Calculated properties

1. (101) surface of α-cristobalite SiO2 with 4.9 Q³ silanols/nm², band of the O-H stretch of hydrogen-bonded OH bonded to Si (one mode per cell) at the reacting site after the step O-MoOCl3* + H2O → O-MoOCl2(OH)* + HCl (earlier: MoOCl4 binds at O-H and loses Cl as HCl), A_cell = 1.6 nm²: r²SCAN+rVV10 (remark: not checked against measurements; the product may have lower forms) infrared intensity per cell for polarization perpendicular to the surface 260 km/mol